DFT results

Calculations on the reaction HfCl4 → HfCl3* + Cl* at a full inhibitor layer of FC6H4NH2 (bound by FC6H4NH2 + OH* → C6H5NF* + H2O; 3.3 per nm²) on amorphous HfO2 with 6.7 OH per nm² (1.19 nm² cell, gas at 10 Pa) with transition-state theory on rev-vdW-DF2//r²SCAN+rVV10 (remark: not checked against measurements; from a constrained structure, not a true saddle; one patch of a glass that a learned potential made; the top may be a constrained point on the way into the layer; the top of the way in, as none of the reaction's own was located; with estimated vibrations) yield a common logarithm of the forward reaction rate coefficient (per second, from the adsorbed state) at 250 °C of 3.4.
Calculations on the reaction O-H* + HfCp(NMe2)3 → O-Hf(C5H5)(NMe2)2* + HNMe2 (HfCp(NMe2)3 = (cyclopentadienyl)tris(dimethylamido)hafnium) at a full inhibitor layer of (dimethylamino)dimethyl(octyl)silane (bound by SiMe2(nOct)(NMe2) + H* → SiC10H23* + C2H7N; 2.8 per nm²) on a-SiO₂ with a surface OH coverage of 4.1 per nm² (10 Pa gas pressure, 1.45 nm² cell) with transition-state theory on HSE06-D3(BJ)//r²SCAN+rVV10 (remark: not checked against measurements; from a constrained structure, not a true saddle; one patch of a glass that a learned potential made; the slab has a lower form; with estimated vibrations) yield a common logarithm of the forward reaction rate coefficient (per second, from the adsorbed state) at 250 °C of -38.6.